Calculated properties

formula, case, method, remark, result
Cl-covered Si(001)-2×1, "band of the symmetric Si-Cl stretch of Cl bonded to Si (mixed with the Ge-Si stretch of Si bonded to three Cl and Ge; one mode per cell) at the reacting site after the step SiCl2(g) + Cl* → SiCl3* (at a surface Ge atom next to Ge), 2.4 nm² cell", DFT-PBEsol, "not checked against measurements; the product may have lower forms; rough, from few k-points", "infrared intensity (per cell, summed over both in-plane directions) 120 km/mol"
"bare α-quartz SiO2(0001), closed by siloxane bridges", "band of the antisymmetric Si-O stretch of O bonded to two Si (one mode per cell) at the reacting site after the step SiMe3(NMe2) → SiMe3* + NMe2*, computational cell 1.4 nm² in area", DFT-PBEsol, not checked against measurements; the product may have lower forms, "infrared intensity (per cell, field normal to the surface) 180 km/mol"
amorphous InGaZnO4 surface carrying 6.9 × 10¹⁴ OH/cm², "band of the bend of OH bonded to Ga and In (the lower in wavenumber of 2 such; one mode per cell) at the reacting site before the step O-H* + O-SiH3* → (O)2SiH2* + H2 (earlier: SiH3(NiPr2) binds at O-H and loses NiPr2 as HNiPr2), computational cell 1.2 nm² in area", rev-vdW-DF2, "not checked against measurements; one small patch, and a learned potential made the glass; less sure, as it couples to atoms that were held", "infrared intensity (per cell, field normal to the surface) 9.2 km/mol"
β-Si3N4(0001) with 6.0 NH2 and 6.0 NH per nm², "band of the rock of NH2 bonded to N (mixed with the bend of NH bonded to Mo and N; wag of NH2 bonded to two Si; one mode per cell) at the reacting site after the step N-MoF5* + N2H4 → N-MoF4(NHNH2)* + HF (earlier: MoF6 binds at N-H and loses F as HF; one surface proton had also moved), 1.5 nm² cell", rev-vdW-DF2, not checked against measurements; the product may have lower forms, "infrared intensity (per cell, field normal to the surface) 15 km/mol"